Simulation summary

## BaYAuTe<sub>2</sub>Se in Cmcm
r²SCAN+rVV10 results
energy above the ground-state hull: 39 meV/atom
cohesive energy (E<sub>coh</sub>): 4.56 eV per atom
density: 7.08 g/cc
spin-orbit-corrected formation energy per atom: -1.540 eV per atom